PBEsol ΔSCF on r2SCAN+rVV10 geometries predicts that bare Ge(100) in the p(2×2) buckled-dimer reconstruction (remark: a 3p hole stands in for the 3d one) has a core-level Ge 3d5/2 binding energy (interior line, about 4 Å deep, from the vacuum level, calibrated to one measured line) of 33.82 eV.